According to DFT (PBE), B2 Nb1 Ni2 W1 in P2_1/m has a formation energy per atom of -0.48 eV per atom.
At the r2SCAN+rVV10 level, Cu1 Te2 Y1 in P3m1 shows a formation energy per atom of -1.05 eV per atom.
According to r2SCAN meta-GGA, Bi3 Lu2 Sc1 in P6_3/mcm has a formation energy per atom of -0.88 eV per atom.
At the DFT (PBE) level, Cr2 Rb3 Se6 Tl3 in P-62m shows a formation energy per atom of -0.67 eV per atom.
According to r2SCAN+rVV10, Au2Sb3 in R-3m has a formation energy per atom of -0.01 eV per atom.
In the lab, PbBr2 (Pnma) shows a formation enthalpy of -277.4 kJ/mol (298 K). At the HSEsol level, cotunnite-type PbBr2 in Pnma shows a formation energy per atom of -0.98 eV per atom.
According to DFT (PBE), SrHgPb in P63mc has a formation energy per atom of -0.48 eV per atom.
At the r2SCAN+rVV10 level, F1 O4 P1 Ti1 in C2/c shows a formation energy per atom of -2.99 eV per atom.
At the r2SCAN+rVV10 level, Cl1 O1 Tl1 in Pmmn shows a formation energy per atom of -0.89 eV per atom.
At the r2SCAN meta-GGA level, B2 Ir2 Sr1 in Fddd shows a formation energy per atom of -0.73 eV per atom.
At the r2SCAN meta-GGA level, N1 O2 in R3m shows a formation energy per atom of -0.07 eV per atom.
At the r2SCAN+rVV10 level, Mn3PtN in P4/nmm shows a formation energy per atom of -0.57 eV per atom.
At the r2SCAN meta-GGA level, Ca6 Ni16 P7 in Fm-3m shows a formation energy per atom of -0.52 eV per atom.
According to r2SCAN meta-GGA, Br2 Cs2 Mn1 O6 V2 in Cmm2 has a formation energy per atom of -2.31 eV per atom.
At the r2SCAN meta-GGA level, ThIrP in I41md shows a formation energy per atom of -1.40 eV per atom.
At the DFT (PBE) level, F6 Na1 Rb1 Si1 in F-43m shows a formation energy per atom of -3.08 eV per atom.
According to r2SCAN+U, Cs4 Ni1 O5 in P-1 has a formation energy per atom of -1.21 eV per atom.
According to r2SCAN+rVV10, Nb1 Pb1 S2 in P6_3/mmc has a formation energy per atom of -1.06 eV per atom.
At the r2SCAN meta-GGA level, Co4 Ni1 Zn1 in Amm2 shows a formation energy per atom of 0.02 eV per atom.
When MgGeO3 (phase not stated) is measured, the formation enthalpy is -1208.3 kJ/mol, or -2.5046 eV/atom (298 K). At the r2SCAN+U level, MgGeO3 perovskite in Pnma (no spin) shows a formation energy per atom of -2.25 eV per atom.
According to r2SCAN+U, F30 Mg1 V4 Zr5 in P-1 has a formation energy per atom of -3.73 eV per atom.
According to r2SCAN meta-GGA, L21 Co2VAl has a formation energy per atom of -0.44 eV per atom.
According to r2SCAN+rVV10, F2 O1 Tc1 in Cmc2_1 has a formation energy per atom of -2.08 eV per atom.
Measurements on H1 O1 Tl1 (phase not stated) find a formation enthalpy of -240.4 kJ/mol (298.15 K). At the rev-vdW-DF2 level, H1 O1 Tl1 in R-3m shows a formation energy per atom of -0.83 eV per atom.
At the r2SCAN meta-GGA level, In1 P3 in R-3m shows a formation energy per atom of -0.14 eV per atom.
According to r2SCAN meta-GGA, Ge1 Mn1 Te3 in R-3 has a formation energy per atom of -0.27 eV per atom.
At the DFT (PBE) level, F3 Na1 in R-3m shows a formation energy per atom of -1.39 eV per atom.
According to r2SCAN meta-GGA, Al1 B8 Ta1 Zr2 in P6/mmm has a formation energy per atom of -0.69 eV per atom.
According to r2SCAN+U, Fe4 Mo1 O8 in P6_3mc has a formation energy per atom of -1.72 eV per atom.
According to r2SCAN+rVV10, Cl7 Cs1 Cu2 K2 in Ccce has a formation energy per atom of -1.59 eV per atom.
According to r2SCAN meta-GGA, Bi1 K2 Pt1 in Amm2 has a formation energy per atom of -0.37 eV per atom.
When As2O3 (phase not stated) is measured, the formation enthalpy is -157 kcal/mol (298 K). At the HSE06+D3 level, As2O3 in P321 shows a formation energy per atom of -1.11 eV per atom.